First-principles data

[PET-OMAD-S (machine-learned potential)] Si₂CN₄ (space group Aea2): cell volume per atom = 13.4 Å³/atom
[HSE] Ga₆InP₅As₂ (space group R3m), ε_[112̄0] = -1.5%, uniaxial: cell volume per atom = 21.6 Å³/atom
[PET-OMat-S+D3(BJ) (machine-learned potential)] VTlK₂Se₄ (space group I4̄2m), pressure: 1.5 GPa: cell volume per atom = 27.5 Å³/atom
[r2SCAN+D3(BJ)] xenon difluoride (space group I4/mmm), pressure: 2 GPa: cell volume per atom = 18.9 Å³/atom
[SevenNet-0 (machine-learned potential)] Pb₂CaF₆ (space group Immm): cell volume per atom = 16.5 Å³/atom
[SCAN] InCuTi₄C₂ (space group P6̄m2): cell volume per atom = 13.8 Å³/atom
[r2SCAN0] ordered Cu₂SnSe₁.₅S₀.₅Te (space group P1): cell volume per atom = 24.3 Å³/atom
[HSE] Al₄GaN₂As₃ (space group I4̄m2): cell volume per atom = 16.8 Å³/atom